First-principles data

Compound & Space group & Case & observed & Theory & Remark & Result \\
\hline
ZnGa2GeAs4 & #121 & temperature: 300 & - & Boltzmann equation in r2SCAN+rVV10 & - & mean phonon thermal conductivity κph at room temperature calculated using r2SCAN with van der Waals corrections 27.1 W/(m·K); lattice contribution to the thermal conductivity along the least conducting axis at room temperature, calculated by solving the BTE with the r²SCAN functional 27.04 W/(m·K); κph anisotropy ratio (max/min, 300 K, r2SCAN-BTE) 1.00; average phonon broadening relative to mode frequency at room temperature from the BTE with the r2SCAN functional 0.61 %; wave-like tunneling fraction of the lattice thermal conductivity at room temperature from the Boltzmann transport equation with r2SCAN 0.82 % \\
CuGaGe2P4 & #82 & temperature: 300 & - & Boltzmann equation in r2SCAN+rVV10 & - & mean phonon thermal conductivity κph at room temperature calculated using r2SCAN with van der Waals corrections 53.6 W/(m·K); lattice contribution to the thermal conductivity along the least conducting axis at room temperature, calculated by solving the BTE with the r²SCAN functional 51.08 W/(m·K); κph anisotropy ratio (max/min, 300 K, r2SCAN-BTE) 1.07; average phonon broadening relative to mode frequency at room temperature from the BTE with the r2SCAN functional 0.55 %; wave-like tunneling fraction of the lattice thermal conductivity at room temperature from the Boltzmann transport equation with r2SCAN 0.24 % \\
ZnBe4Te5 & #82 & temperature: 300 & - & Boltzmann equation in r2SCAN+rVV10 & - & mean phonon thermal conductivity κph at room temperature calculated using r2SCAN with van der Waals corrections 23.1 W/(m·K); lattice contribution to the thermal conductivity along the least conducting axis at room temperature, calculated by solving the BTE with the r²SCAN functional 22.94 W/(m·K); κph anisotropy ratio (max/min, 300 K, r2SCAN-BTE) 1.01; average phonon broadening relative to mode frequency at room temperature from the BTE with the r2SCAN functional 0.51 %; wave-like tunneling fraction of the lattice thermal conductivity at room temperature from the Boltzmann transport equation with r2SCAN 0.39 % \\
Rb2SnTe4 & Pnma & temperature: 300 & - & Boltzmann equation in r2SCAN+rVV10 & - & mean phonon thermal conductivity κph at room temperature calculated using r2SCAN with van der Waals corrections 0.30 W/(m·K); lattice contribution to the thermal conductivity along the least conducting axis at room temperature, calculated by solving the BTE with the r²SCAN functional 0.24 W/(m·K); κph anisotropy ratio (max/min, 300 K, r2SCAN-BTE) 1.57; average phonon broadening relative to mode frequency at room temperature from the BTE with the r2SCAN functional 4.93 %; wave-like tunneling fraction of the lattice thermal conductivity at room temperature from the Boltzmann transport equation with r2SCAN 35.70 % \\
Nb2Fe2SnTe & #115 & temperature: 300 & - & Boltzmann equation in r2SCAN+rVV10 & - & mean phonon thermal conductivity κph at room temperature calculated using r2SCAN with van der Waals corrections 24.5 W/(m·K); lattice contribution to the thermal conductivity along the least conducting axis at room temperature, calculated by solving the BTE with the r²SCAN functional 23.05 W/(m·K); κph anisotropy ratio (max/min, 300 K, r2SCAN-BTE) 1.10; average phonon broadening relative to mode frequency at room temperature from the BTE with the r2SCAN functional 0.51 %; wave-like tunneling fraction of the lattice thermal conductivity at room temperature from the Boltzmann transport equation with r2SCAN 0.51 % \\
AlP & #136 & temperature: 300 & AlP (zincblende, F-43m): thermal conductivity = 0.9 W/(cm K), or 90 W/(m K) & Boltzmann equation in r2SCAN+rVV10 & - & mean phonon thermal conductivity κph at room temperature calculated using r2SCAN with van der Waals corrections 51.4 W/(m·K); lattice contribution to the thermal conductivity along the least conducting axis at room temperature, calculated by solving the BTE with the r²SCAN functional 43.51 W/(m·K); κph anisotropy ratio (max/min, 300 K, r2SCAN-BTE) 1.54; average phonon broadening relative to mode frequency at room temperature from the BTE with the r2SCAN functional 0.50 %; wave-like tunneling fraction of the lattice thermal conductivity at room temperature from the Boltzmann transport equation with r2SCAN 0.00 % \\
Cs6TaVTe8 & Pmn21 & temperature: 300 & - & Boltzmann equation in r2SCAN+rVV10 & - & mean phonon thermal conductivity κph at room temperature calculated using r2SCAN with van der Waals corrections 0.18 W/(m·K); lattice contribution to the thermal conductivity along the least conducting axis at room temperature, calculated by solving the BTE with the r²SCAN functional 0.16 W/(m·K); κph anisotropy ratio (max/min, 300 K, r2SCAN-BTE) 1.21; average phonon broadening relative to mode frequency at room temperature from the BTE with the r2SCAN functional 7.14 %; wave-like tunneling fraction of the lattice thermal conductivity at room temperature from the Boltzmann transport equation with r2SCAN 62.35 % \\
LiTaSe2 & #160 & temperature: 300 & - & Boltzmann equation in r2SCAN+rVV10 & - & mean phonon thermal conductivity κph at room temperature calculated using r2SCAN with van der Waals corrections 7.8 W/(m·K); lattice contribution to the thermal conductivity along the least conducting axis at room temperature, calculated by solving the BTE with the r²SCAN functional 2.83 W/(m·K); κph anisotropy ratio (max/min, 300 K, r2SCAN-BTE) 3.65; average phonon broadening relative to mode frequency at room temperature from the BTE with the r2SCAN functional 2.15 %; wave-like tunneling fraction of the lattice thermal conductivity at room temperature from the Boltzmann transport equation with r2SCAN 0.86 % \\
TlSe-type TlInSe2 & - & temperature: 300 & - & Boltzmann equation in r2SCAN+rVV10 & - & mean phonon thermal conductivity κph at room temperature calculated using r2SCAN with van der Waals corrections 0.75 W/(m·K); lattice contribution to the thermal conductivity along the least conducting axis at room temperature, calculated by solving the BTE with the r²SCAN functional 0.38 W/(m·K); κph anisotropy ratio (max/min, 300 K, r2SCAN-BTE) 3.96; average phonon broadening relative to mode frequency at room temperature from the BTE with the r2SCAN functional 6.10 %; wave-like tunneling fraction of the lattice thermal conductivity at room temperature from the Boltzmann transport equation with r2SCAN 12.00 % \\
Lu2O2Se & P-3m1 & temperature: 300 & - & Boltzmann equation in r2SCAN+rVV10 & - & mean phonon thermal conductivity κph at room temperature calculated using r2SCAN with van der Waals corrections 16.1 W/(m·K); lattice contribution to the thermal conductivity along the least conducting axis at room temperature, calculated by solving the BTE with the r²SCAN functional 11.41 W/(m·K); κph anisotropy ratio (max/min, 300 K, r2SCAN-BTE) 1.61; average phonon broadening relative to mode frequency at room temperature from the BTE with the r2SCAN functional 0.91 %; wave-like tunneling fraction of the lattice thermal conductivity at room temperature from the Boltzmann transport equation with r2SCAN 0.58 % \\
Nb2Co2InSb & P-4m2 & temperature: 300 & - & Boltzmann equation in r2SCAN+rVV10 & - & mean phonon thermal conductivity κph at room temperature calculated using r2SCAN with van der Waals corrections 19.1 W/(m·K); lattice contribution to the thermal conductivity along the least conducting axis at room temperature, calculated by solving the BTE with the r²SCAN functional 18.52 W/(m·K); κph anisotropy ratio (max/min, 300 K, r2SCAN-BTE) 1.04; average phonon broadening relative to mode frequency at room temperature from the BTE with the r2SCAN functional 0.58 %; wave-like tunneling fraction of the lattice thermal conductivity at room temperature from the Boltzmann transport equation with r2SCAN 0.74 % \\
Zn2TeSe & #115 & temperature: 300 & - & Boltzmann equation in r2SCAN+rVV10 & - & mean phonon thermal conductivity κph at room temperature calculated using r2SCAN with van der Waals corrections 13.2 W/(m·K); lattice contribution to the thermal conductivity along the least conducting axis at room temperature, calculated by solving the BTE with the r²SCAN functional 12.57 W/(m·K); κph anisotropy ratio (max/min, 300 K, r2SCAN-BTE) 1.07; average phonon broadening relative to mode frequency at room temperature from the BTE with the r2SCAN functional 1.11 %; wave-like tunneling fraction of the lattice thermal conductivity at room temperature from the Boltzmann transport equation with r2SCAN 0.44 % \\
Ba2SbI & #166 & temperature: 300 & - & Boltzmann equation in r2SCAN+rVV10 & - & mean phonon thermal conductivity κph at room temperature calculated using r2SCAN with van der Waals corrections 1.66 W/(m·K); lattice contribution to the thermal conductivity along the least conducting axis at room temperature, calculated by solving the BTE with the r²SCAN functional 1.24 W/(m·K); κph anisotropy ratio (max/min, 300 K, r2SCAN-BTE) 1.50; average phonon broadening relative to mode frequency at room temperature from the BTE with the r2SCAN functional 1.90 %; wave-like tunneling fraction of the lattice thermal conductivity at room temperature from the Boltzmann transport equation with r2SCAN 4.00 % \\
Zn2SnSiP4 & #82 & temperature: 300 & - & Boltzmann equation in r2SCAN+rVV10 & - & mean phonon thermal conductivity κph at room temperature calculated using r2SCAN with van der Waals corrections 29.4 W/(m·K); lattice contribution to the thermal conductivity along the least conducting axis at room temperature, calculated by solving the BTE with the r²SCAN functional 27.30 W/(m·K); κph anisotropy ratio (max/min, 300 K, r2SCAN-BTE) 1.11; average phonon broadening relative to mode frequency at room temperature from the BTE with the r2SCAN functional 0.80 %; wave-like tunneling fraction of the lattice thermal conductivity at room temperature from the Boltzmann transport equation with r2SCAN 0.26 % \\
Na3V5O14 & P-1 & temperature: 300 & - & Boltzmann equation in r2SCAN+rVV10 & - & mean phonon thermal conductivity κph at room temperature calculated using r2SCAN with van der Waals corrections 1.03 W/(m·K); lattice contribution to the thermal conductivity along the least conducting axis at room temperature, calculated by solving the BTE with the r²SCAN functional 0.92 W/(m·K); κph anisotropy ratio (max/min, 300 K, r2SCAN-BTE) 1.21; average phonon broadening relative to mode frequency at room temperature from the BTE with the r2SCAN functional 5.02 %; wave-like tunneling fraction of the lattice thermal conductivity at room temperature from the Boltzmann transport equation with r2SCAN 38.72 % \\
WMoS4 & #187 & temperature: 300 & - & Boltzmann equation in r2SCAN+rVV10 & - & mean phonon thermal conductivity κph at room temperature calculated using r2SCAN with van der Waals corrections 97.0 W/(m·K); lattice contribution to the thermal conductivity along the least conducting axis at room temperature, calculated by solving the BTE with the r²SCAN functional 1.79 W/(m·K); κph anisotropy ratio (max/min, 300 K, r2SCAN-BTE) 80.76; average phonon broadening relative to mode frequency at room temperature from the BTE with the r2SCAN functional 0.17 %; wave-like tunneling fraction of the lattice thermal conductivity at room temperature from the Boltzmann transport equation with r2SCAN 0.03 % \\
CsMnBi & P4/nmm & temperature: 300 & - & Boltzmann equation in r2SCAN+rVV10 & without scattering by spins & mean phonon thermal conductivity κph at room temperature calculated using r2SCAN with van der Waals corrections 2.21 W/(m·K); lattice contribution to the thermal conductivity along the least conducting axis at room temperature, calculated by solving the BTE with the r²SCAN functional 0.84 W/(m·K); κph anisotropy ratio (max/min, 300 K, r2SCAN-BTE) 3.46 \\
In7Ir9S24 & C2/m & temperature: 300 & - & Boltzmann equation in r2SCAN+rVV10 & - & mean phonon thermal conductivity κph at room temperature calculated using r2SCAN with van der Waals corrections 8.7 W/(m·K); lattice contribution to the thermal conductivity along the least conducting axis at room temperature, calculated by solving the BTE with the r²SCAN functional 6.87 W/(m·K); κph anisotropy ratio (max/min, 300 K, r2SCAN-BTE) 1.42; average phonon broadening relative to mode frequency at room temperature from the BTE with the r2SCAN functional 0.67 %; wave-like tunneling fraction of the lattice thermal conductivity at room temperature from the Boltzmann transport equation with r2SCAN 2.81 % \\
ZnBeTeSe & #160 & temperature: 300 & - & Boltzmann equation in r2SCAN+rVV10 & - & mean phonon thermal conductivity κph at room temperature calculated using r2SCAN with van der Waals corrections 21.9 W/(m·K); lattice contribution to the thermal conductivity along the least conducting axis at room temperature, calculated by solving the BTE with the r²SCAN functional 19.15 W/(m·K); κph anisotropy ratio (max/min, 300 K, r2SCAN-BTE) 1.22; average phonon broadening relative to mode frequency at room temperature from the BTE with the r2SCAN functional 0.54 %; wave-like tunneling fraction of the lattice thermal conductivity at room temperature from the Boltzmann transport equation with r2SCAN 0.25 % \\
Cs2SnTe4 & #62 & temperature: 300 & - & Boltzmann equation in r2SCAN+rVV10 & - & mean phonon thermal conductivity κph at room temperature calculated using r2SCAN with van der Waals corrections 0.39 W/(m·K); lattice contribution to the thermal conductivity along the least conducting axis at room temperature, calculated by solving the BTE with the r²SCAN functional 0.30 W/(m·K); κph anisotropy ratio (max/min, 300 K, r2SCAN-BTE) 1.56; average phonon broadening relative to mode frequency at room temperature from the BTE with the r2SCAN functional 3.40 %; wave-like tunneling fraction of the lattice thermal conductivity at room temperature from the Boltzmann transport equation with r2SCAN 26.00 % \\
WO3 & #62 & temperature: 300 & - & Boltzmann equation in r2SCAN+rVV10 & - & mean phonon thermal conductivity κph at room temperature calculated using r2SCAN with van der Waals corrections 11.0 W/(m·K); lattice contribution to the thermal conductivity along the least conducting axis at room temperature, calculated by solving the BTE with the r²SCAN functional 2.50 W/(m·K); κph anisotropy ratio (max/min, 300 K, r2SCAN-BTE) 6.52; average phonon broadening relative to mode frequency at room temperature from the BTE with the r2SCAN functional 2.03 %; wave-like tunneling fraction of the lattice thermal conductivity at room temperature from the Boltzmann transport equation with r2SCAN 3.21 % \\
CuCdBeGaTe4 & I-4 & temperature: 300 & - & Boltzmann equation in r2SCAN+rVV10 & - & mean phonon thermal conductivity κph at room temperature calculated using r2SCAN with van der Waals corrections 7.4 W/(m·K); lattice contribution to the thermal conductivity along the least conducting axis at room temperature, calculated by solving the BTE with the r²SCAN functional 6.65 W/(m·K); κph anisotropy ratio (max/min, 300 K, r2SCAN-BTE) 1.16; average phonon broadening relative to mode frequency at room temperature from the BTE with the r2SCAN functional 0.99 %; wave-like tunneling fraction of the lattice thermal conductivity at room temperature from the Boltzmann transport equation with r2SCAN 0.78 % \\
Cs3InSb2 & #71 & temperature: 300 & - & Boltzmann equation in r2SCAN+rVV10 & - & mean phonon thermal conductivity κph at room temperature calculated using r2SCAN with van der Waals corrections 0.31 W/(m·K); lattice contribution to the thermal conductivity along the least conducting axis at room temperature, calculated by solving the BTE with the r²SCAN functional 0.29 W/(m·K); κph anisotropy ratio (max/min, 300 K, r2SCAN-BTE) 1.18; average phonon broadening relative to mode frequency at room temperature from the BTE with the r2SCAN functional 5.70 %; wave-like tunneling fraction of the lattice thermal conductivity at room temperature from the Boltzmann transport equation with r2SCAN 22.00 % \\
Cs2Tl2PdSn2Te9 & Fmmm & temperature: 300 & - & Boltzmann equation in r2SCAN+rVV10 & - & mean phonon thermal conductivity κph at room temperature calculated using r2SCAN with van der Waals corrections 0.35 W/(m·K); lattice contribution to the thermal conductivity along the least conducting axis at room temperature, calculated by solving the BTE with the r²SCAN functional 0.27 W/(m·K); κph anisotropy ratio (max/min, 300 K, r2SCAN-BTE) 1.75; average phonon broadening relative to mode frequency at room temperature from the BTE with the r2SCAN functional 6.82 %; wave-like tunneling fraction of the lattice thermal conductivity at room temperature from the Boltzmann transport equation with r2SCAN 38.79 % \\
AlSb & #186 & temperature: 300 & AlSb (F-43m): thermal conductivity = 60 W/(m K) (298 K, undoped) & Boltzmann equation in r2SCAN+rVV10 & - & mean phonon thermal conductivity κph at room temperature calculated using r2SCAN with van der Waals corrections 42.0 W/(m·K); lattice contribution to the thermal conductivity along the least conducting axis at room temperature, calculated by solving the BTE with the r²SCAN functional 33.40 W/(m·K); κph anisotropy ratio (max/min, 300 K, r2SCAN-BTE) 1.39; average phonon broadening relative to mode frequency at room temperature from the BTE with the r2SCAN functional 0.19 %; wave-like tunneling fraction of the lattice thermal conductivity at room temperature from the Boltzmann transport equation with r2SCAN 0.29 % \\
Be2TeSe & I-42d & temperature: 300 & - & Boltzmann equation in r2SCAN+rVV10 & - & mean phonon thermal conductivity κph at room temperature calculated using r2SCAN with van der Waals corrections 44.4 W/(m·K); lattice contribution to the thermal conductivity along the least conducting axis at room temperature, calculated by solving the BTE with the r²SCAN functional 44.20 W/(m·K); κph anisotropy ratio (max/min, 300 K, r2SCAN-BTE) 1.01; average phonon broadening relative to mode frequency at room temperature from the BTE with the r2SCAN functional 0.25 %; wave-like tunneling fraction of the lattice thermal conductivity at room temperature from the Boltzmann transport equation with r2SCAN 0.45 % \\
Zr2Co2SnTe & #115 & temperature: 300 & - & Boltzmann equation in r2SCAN+rVV10 & - & mean phonon thermal conductivity κph at room temperature calculated using r2SCAN with van der Waals corrections 20.5 W/(m·K); lattice contribution to the thermal conductivity along the least conducting axis at room temperature, calculated by solving the BTE with the r²SCAN functional 20.36 W/(m·K); κph anisotropy ratio (max/min, 300 K, r2SCAN-BTE) 1.02; average phonon broadening relative to mode frequency at room temperature from the BTE with the r2SCAN functional 0.48 %; wave-like tunneling fraction of the lattice thermal conductivity at room temperature from the Boltzmann transport equation with r2SCAN 0.89 % \\
2H-WS2 & #194 & temperature: 300 & thermal conductivity = 53 W/(m K) (bilayer) & Boltzmann equation in r2SCAN+rVV10 & - & mean phonon thermal conductivity κph at room temperature calculated using r2SCAN with van der Waals corrections 131.1 W/(m·K); lattice contribution to the thermal conductivity along the least conducting axis at room temperature, calculated by solving the BTE with the r²SCAN functional 1.90 W/(m·K); κph anisotropy ratio (max/min, 300 K, r2SCAN-BTE) 102.74; average phonon broadening relative to mode frequency at room temperature from the BTE with the r2SCAN functional 0.15 %; wave-like tunneling fraction of the lattice thermal conductivity at room temperature from the Boltzmann transport equation with r2SCAN 0.03 % \\
chalcopyrite ZnSnN2 & I-42d & temperature: 300 & - & Boltzmann equation in r2SCAN+rVV10 & - & mean phonon thermal conductivity κph at room temperature calculated using r2SCAN with van der Waals corrections 51.0 W/(m·K); lattice contribution to the thermal conductivity along the least conducting axis at room temperature, calculated by solving the BTE with the r²SCAN functional 49.12 W/(m·K); κph anisotropy ratio (max/min, 300 K, r2SCAN-BTE) 1.12; average phonon broadening relative to mode frequency at room temperature from the BTE with the r2SCAN functional 0.38 %; wave-like tunneling fraction of the lattice thermal conductivity at room temperature from the Boltzmann transport equation with r2SCAN 0.70 % \\
ZnSi2Te & R3m & temperature: 300 & - & Boltzmann equation in r2SCAN+rVV10 & - & mean phonon thermal conductivity κph at room temperature calculated using r2SCAN with van der Waals corrections 21.2 W/(m·K); lattice contribution to the thermal conductivity along the least conducting axis at room temperature, calculated by solving the BTE with the r²SCAN functional 15.24 W/(m·K); κph anisotropy ratio (max/min, 300 K, r2SCAN-BTE) 1.59; average phonon broadening relative to mode frequency at room temperature from the BTE with the r2SCAN functional 0.58 %; wave-like tunneling fraction of the lattice thermal conductivity at room temperature from the Boltzmann transport equation with r2SCAN 0.25 % \\
Be4PoTe3 & #215 & temperature: 300 & - & Boltzmann equation in r2SCAN+rVV10 & - & mean phonon thermal conductivity κph at room temperature calculated using r2SCAN with van der Waals corrections 41.7 W/(m·K); lattice contribution to the thermal conductivity along the least conducting axis at room temperature, calculated by solving the BTE with the r²SCAN functional 41.70 W/(m·K); κph anisotropy ratio (max/min, 300 K, r2SCAN-BTE) 1.00; average phonon broadening relative to mode frequency at room temperature from the BTE with the r2SCAN functional 0.29 %; wave-like tunneling fraction of the lattice thermal conductivity at room temperature from the Boltzmann transport equation with r2SCAN 0.50 % \\
TlAgMn3Te4 & #46 & temperature: 300 & - & Boltzmann equation in r2SCAN+rVV10 & without scattering by spins & mean phonon thermal conductivity κph at room temperature calculated using r2SCAN with van der Waals corrections 0.30 W/(m·K); lattice contribution to the thermal conductivity along the least conducting axis at room temperature, calculated by solving the BTE with the r²SCAN functional 0.18 W/(m·K); κph anisotropy ratio (max/min, 300 K, r2SCAN-BTE) 2.08 \\